| Compound | Space group | Theory | Result |
|---|---|---|---|
| Y2Ni4CuGa3 | P-4m2 | r²SCAN | Vzz(Y) 3.23 ×10²¹ V/m²; Y quadrupolar asymmetry parameter ηQ 0.17; Vzz(Cu) -1.48 ×10²¹ V/m²; Cu quadrupolar asymmetry parameter ηQ 0.00; absolute value of eQV_zz/h at the copper nucleus 7.90 MHz; frequency of the uppermost Cu NQR line 3.95 MHz |
| Sc₃NiRh₂Sn₃ | P6̄2m, no. 189 | r²SCAN | Vzz(Sc) 2.44 ×10²¹ V/m²; Sc quadrupolar asymmetry parameter ηQ 0.29; absolute value of eQV_zz/h at the scandium nucleus 13.0 MHz; frequency of the uppermost Sc NQR line 2.76 MHz; Vzz(Ni) 5.01 ×10²¹ V/m²; Ni quadrupolar asymmetry parameter ηQ 0.00 |
| Na₃U₂HfN₆ | C2/m, no. 12 | r²SCAN | Vzz(Hf) 23.4 ×10²¹ V/m²; Hf quadrupolar asymmetry parameter ηQ 0.00; absolute value of eQV_zz/h at the hafnium nucleus 1910 MHz; frequency of the uppermost Hf NQR line 409 MHz |
| Ag₃In(PO₄)₂ | C2/m, no. 12 | r²SCAN | Vzz(In) 3.82 ×10²¹ V/m²; In quadrupolar asymmetry parameter ηQ 0.16; absolute value of eQV_zz/h at the indium nucleus 71.3 MHz; frequency of the uppermost In NQR line 11.9 MHz; Vzz(P) -0.82 ×10²¹ V/m²; P quadrupolar asymmetry parameter ηQ 0.96 |
| La₃Ni₂O₇-2222 | Cmcm, no. 63 | r2SCAN+U | Vzz(Ni) 1.76 ×10²¹ V/m²; Ni quadrupolar asymmetry parameter ηQ 0.04; absolute value of eQV_zz/h at the nickel nucleus 6.88 MHz; frequency of the uppermost Ni NQR line 3.44 MHz |
| NaMn(SCN)₃·3H₂O | P3̄, no. 147 | r2SCAN+rVV10 | Vzz(O) -14.9 ×10²¹ V/m²; O quadrupolar asymmetry parameter ηQ 0.77; absolute value of eQV_zz/h at the oxygen nucleus 9.23 MHz; frequency of the uppermost O NQR line 2.53 MHz; Vzz(N) -3.23 ×10²¹ V/m²; N quadrupolar asymmetry parameter ηQ 0.22 |
| C₄H₁₆In₂N₂S₇Sb₂ | C2/c, no. 15 | r2SCAN+rVV10 | Vzz(N) -1.68 ×10²¹ V/m²; N quadrupolar asymmetry parameter ηQ 0.99; absolute value of eQV_zz/h at the nitrogen nucleus 0.828 MHz; frequency of the uppermost N NQR line 0.825 MHz; Vzz(In) 3.85 ×10²¹ V/m²; In quadrupolar asymmetry parameter ηQ 1 |
| TiRh₅In₄ | P4/mmm, no. 123 | r²SCAN | Vzz(Ti) 2.03 ×10²¹ V/m²; Ti quadrupolar asymmetry parameter ηQ 0.00; absolute value of eQV_zz/h at the titanium nucleus 12.1 MHz; frequency of the uppermost Ti NQR line 2.60 MHz |
| Hf₄GeC₂ | Cmcm, no. 63 | r²SCAN | Vzz(Ge) 2.20 ×10²¹ V/m²; Ge quadrupolar asymmetry parameter ηQ 0.81; absolute value of eQV_zz/h at the germanium nucleus 10.4 MHz; frequency of the uppermost Ge NQR line 1.64 MHz; Vzz(C) -0.58 ×10²¹ V/m²; C quadrupolar asymmetry parameter ηQ 0.04 |
| Sr2PdCu4Ge3 | P-4m2 | r²SCAN | Vzz(Sr) 0.70 ×10²¹ V/m²; Sr quadrupolar asymmetry parameter ηQ 0.87; absolute value of eQV_zz/h at the strontium nucleus 5.15 MHz; frequency of the uppermost Sr NQR line 0.804 MHz; Vzz(Pd) 5.42 ×10²¹ V/m²; Pd quadrupolar asymmetry parameter ηQ 0.00 |
| WCrAl2 | P4mm | r²SCAN | Vzz(W) 10.6 ×10²¹ V/m²; W quadrupolar asymmetry parameter ηQ 0.00; Vzz(Cr) -0.32 ×10²¹ V/m²; Cr quadrupolar asymmetry parameter ηQ 0.00; absolute value of eQV_zz/h at the chromium nucleus 1.15 MHz; frequency of the uppermost Cr NQR line 0.577 MHz |
| RbBeCrS₃ | Cmcm, no. 63 | r²SCAN | Vzz(Rb) 5.25 ×10²¹ V/m²; Rb quadrupolar asymmetry parameter ηQ 0.77; absolute value of eQV_zz/h at the rubidium nucleus 16.9 MHz; frequency of the uppermost Rb NQR line 9.27 MHz; Vzz(Be) -0.24 ×10²¹ V/m²; Be quadrupolar asymmetry parameter ηQ 0.56 |
| SrZnCl₄ | I4₁/a, no. 88 | r2SCAN+rVV10 | Vzz(Sr) -0.38 ×10²¹ V/m²; Sr quadrupolar asymmetry parameter ηQ 0.00; absolute value of eQV_zz/h at the strontium nucleus 2.81 MHz; frequency of the uppermost Sr NQR line 0.469 MHz; Vzz(Zn) 2.38 ×10²¹ V/m²; Zn quadrupolar asymmetry parameter ηQ 0.00 |
| Ba₆ZnRu₂O₁₂ | C2/m, no. 12 | r²SCAN | Vzz(Zn) -10.6 ×10²¹ V/m²; Zn quadrupolar asymmetry parameter ηQ 0.02; absolute value of eQV_zz/h at the zinc nucleus 31.1 MHz; frequency of the uppermost Zn NQR line 9.34 MHz; Vzz(Ru) -3.28 ×10²¹ V/m²; Ru quadrupolar asymmetry parameter ηQ 0.26 |
| RaMn(SO₄)₂ | C2/m, no. 12 | r2SCAN+U | Vzz(Ra) -29.0 ×10²¹ V/m²; Ra quadrupolar asymmetry parameter ηQ 0.39; Vzz(Mn) -1.78 ×10²¹ V/m²; Mn quadrupolar asymmetry parameter ηQ 0.12; absolute value of eQV_zz/h at the manganese nucleus 14.2 MHz; frequency of the uppermost Mn NQR line 4.24 MHz |
| Eu₄Bi₂O | I4/mmm, no. 139 | r2SCAN+rVV10 | Vzz(Bi) -8.71 ×10²¹ V/m²; Bi quadrupolar asymmetry parameter ηQ 0.00; absolute value of eQV_zz/h at the bismuth nucleus 88.8 MHz; frequency of the uppermost Bi NQR line 14.8 MHz; Vzz(O) 3.68 ×10²¹ V/m²; O quadrupolar asymmetry parameter ηQ 0.00 |
| Mo5B2P | I4/mcm | r²SCAN | Vzz(B) 0.50 ×10²¹ V/m²; B quadrupolar asymmetry parameter ηQ 0.38; absolute value of eQV_zz/h at the boron nucleus 0.487 MHz; frequency of the uppermost B NQR line 0.249 MHz; Vzz(P) 3.10 ×10²¹ V/m²; P quadrupolar asymmetry parameter ηQ 0.00 |
| KMn₂O₄ | P1̄, no. 2 | r2SCAN+U | Vzz(K) -5.68 ×10²¹ V/m²; K quadrupolar asymmetry parameter ηQ 0.40; absolute value of eQV_zz/h at the potassium nucleus 8.29 MHz; frequency of the uppermost K NQR line 4.25 MHz |
| Cs₂PdC₂ | P3̄m1, no. 164 | r²SCAN | Vzz(Cs) 11.6 ×10²¹ V/m²; Cs quadrupolar asymmetry parameter ηQ 0.00; absolute value of eQV_zz/h at the cesium nucleus 0.965 MHz; frequency of the uppermost Cs NQR line 0.207 MHz; Vzz(C) -5.02 ×10²¹ V/m²; C quadrupolar asymmetry parameter ηQ 0.00 |
| C₁₂H₁₂NaO₁₂Tb | C222₁, no. 20 | r2SCAN+rVV10 | Vzz(Na) -0.67 ×10²¹ V/m²; Na quadrupolar asymmetry parameter ηQ 0.27; absolute value of eQV_zz/h at the sodium nucleus 1.68 MHz; frequency of the uppermost Na NQR line 0.848 MHz |
| CaCuIn₆ | P4/mmm, no. 123 | r²SCAN | Vzz(Ca) 1.11 ×10²¹ V/m²; Ca quadrupolar asymmetry parameter ηQ 0.00; absolute value of eQV_zz/h at the calcium nucleus 1.10 MHz; frequency of the uppermost Ca NQR line 0.235 MHz; Vzz(Cu) 0.03 ×10²¹ V/m² |
| TiVBi | I4/mmm | r2SCAN+rVV10 | Vzz(Ti) 0.89 ×10²¹ V/m²; Ti quadrupolar asymmetry parameter ηQ 0.00; absolute value of eQV_zz/h at the titanium nucleus 5.31 MHz; frequency of the uppermost Ti NQR line 1.14 MHz; Vzz(V) 1.99 ×10²¹ V/m²; V quadrupolar asymmetry parameter ηQ 0.00 |
| PdGe₄ | Ccce, no. 68 | r²SCAN | Vzz(Pd) -1.87 ×10²¹ V/m²; Pd quadrupolar asymmetry parameter ηQ 0.30; absolute value of eQV_zz/h at the palladium nucleus 29.8 MHz; frequency of the uppermost Pd NQR line 8.78 MHz; Vzz(Ge) -2.08 ×10²¹ V/m²; Ge quadrupolar asymmetry parameter ηQ 0.58 |
| Cu2SnSeS2 | Cmc21 | r²SCAN | Vzz(Cu) 4.74 ×10²¹ V/m²; Cu quadrupolar asymmetry parameter ηQ 0.09; absolute value of eQV_zz/h at the copper nucleus 25.2 MHz; frequency of the uppermost Cu NQR line 12.6 MHz; Vzz(Sn) -9.84 ×10²¹ V/m²; Sn quadrupolar asymmetry parameter ηQ 0.71 |
| CaFeSbO₅ | C2/c, no. 15 | r2SCAN+U | Vzz(Sb) -3.92 ×10²¹ V/m²; Sb quadrupolar asymmetry parameter ηQ 0.44; absolute value of eQV_zz/h at the antimony nucleus 51.5 MHz; frequency of the uppermost Sb NQR line 14.9 MHz |
| Sc₂FeC₂ | Pnma, no. 62 | r²SCAN | Vzz(Fe) -5.99 ×10²¹ V/m²; Fe quadrupolar asymmetry parameter ηQ 0.47 |
| ordered Hf₀.₅Ti₀.₅Zn₂ | F4̄3m, no. 216 | r²SCAN | Vzz(Hf) 0.00 ×10²¹ V/m²; Vzz(Ti) 0.00 ×10²¹ V/m²; Vzz(Zn) 2.63 ×10²¹ V/m²; Zn quadrupolar asymmetry parameter ηQ 0.00; absolute value of eQV_zz/h at the zinc nucleus 7.75 MHz; frequency of the uppermost Zn NQR line 2.33 MHz |
| BaCa₂MgRh | P4/mmm, no. 123 | r²SCAN | Vzz(Rh) -7.23 ×10²¹ V/m²; Rh quadrupolar asymmetry parameter ηQ 0.00 |
| La6Sb2PTe3 | C2/m | r2SCAN+rVV10 | Vzz(Sb) 1.71 ×10²¹ V/m²; Sb quadrupolar asymmetry parameter ηQ 0.27; absolute value of eQV_zz/h at the antimony nucleus 22.4 MHz; frequency of the uppermost Sb NQR line 6.62 MHz; Vzz(P) -0.71 ×10²¹ V/m²; P quadrupolar asymmetry parameter ηQ 0.39 |
| C₇H₆ClFO₃S | P2₁/c, no. 14 | r2SCAN+rVV10 | Vzz(S) 8.76 ×10²¹ V/m²; S quadrupolar asymmetry parameter ηQ 0.18; absolute value of eQV_zz/h at the sulfur nucleus 14.7 MHz; frequency of the uppermost S NQR line 7.39 MHz; Vzz(Cl) 36.5 ×10²¹ V/m²; Cl quadrupolar asymmetry parameter ηQ 0.15 |
| Y₃GaO | Pm3̄m, no. 221 | r²SCAN | Vzz(Y) -5.88 ×10²¹ V/m²; Y quadrupolar asymmetry parameter ηQ 0.00; Vzz(Ga) 0.00 ×10²¹ V/m²; Vzz(O) 0.00 ×10²¹ V/m² |
| Cs₃AgTe₂O₈ | P3̄m1, no. 164 | r²SCAN | Vzz(Ag) -0.71 ×10²¹ V/m²; Ag quadrupolar asymmetry parameter ηQ 0.00; Vzz(Te) -4.93 ×10²¹ V/m²; Te quadrupolar asymmetry parameter ηQ 0.00 |